Simulation summary

O at the Rh(111)/3C-SiC(111) coincidence interface with Si-terminated SiC, one solute per 0.75 nm² of interface, lattice-matched at 4:3 surface cells with a 30° twist, mismatch strain of 0.7% and 0.7% taken up by SiC
functional: DFT-r2SCAN
remark: not checked against measurements; an idealized interface, with no sites tried inside the SiC; the conductor would break within itself first
E_seg,FS (interstitial site in bulk Rh, solute on the Rh fracture surface, negative if favourable): -3.22 eV

Cl-terminated (1̄11) surface of monoclinic HfO₂ with 9.2 Cl atoms per nm², reaction Hf* + 4 Cl* + 4 HCOOH(g) → Hf vacancy + Hf(HCOO)4(g) + 4 HCl(g) at a top Hf atom (originally bonded to 4 O and 3 Cl), surface unit cell of 1.31 nm²
functional: r2SCAN+rVV10
remark: this method missed its lab check on which materials etch; includes the strain of a crowded layer; may include a rearrangement of the surface
energy of the overall reaction per atom removed: 1.34 eV

neutral aqueous hydrolysis of Ga(OH)₂(H₂O)–SbH₂ (a cluster mimicking GaSb) at the Ga–Sb bond, neat H₂O, hydrolytic route, 3 added explicit H₂O
functional: ωB97M-V/SMD//B3LYP-D4
remark: this method missed its lab check; the metal has fewer neighbors than in many solids, so may react far more easily than its film; the metal may hold too few waters; ωB97M-V's barriers on metals are below measured ones
gas-phase electronic term ΔE‡_gas of the Gibbs energy of activation at 25 °C: 157.7 kJ/mol
continuum solvation contribution to the Gibbs energy of activation at 25 °C: -40.5 kJ/mol
zero-point energy contribution to the Gibbs free energy of activation at 25 °C: -15.8 kJ/mol
thermal enthalpy contribution to ΔG‡ at 25 °C: -1.4 kJ/mol
entropy term (-TΔS) of the free energy barrier at 25 °C: 3.9 kJ/mol

Mo(110) (clean surface), surface Mo atom (bonded to 10 Mo, and to Hf of the adsorbate; level with the adsorbate-free surface's top heavy atom) beside the adsorbed product of the step HfCl4 → HfCl3* + Cl*, θ = 0.89 nm⁻²
functional: r2SCAN ΔSCF on r2SCAN+rVV10 geometries
remark: its lab check passed, but had no case like this; the product may have lower forms
Mo 3d5/2 BE (vs. EF, one-point calibration to experiment): 227.49 eV
Mo 3d5/2 binding energy shift relative to the substrate peak: -0.40 eV
initial-state part of BE(Mo 3d5/2) − BE(substrate Mo 3d5/2): -0.40 eV
final-state term of ΔEB(Mo 3d5/2) relative to the substrate peak: 0.00 eV